crystal	symmetry	method	ΔHf [eV/atom]
WMoRh3Al7	P312	PET-OMAD-S (machine-learned potential)	-0.37
ThCr2Si2-type BaPd2As2	-	SevenNet-0 (machine-learned potential)	-0.79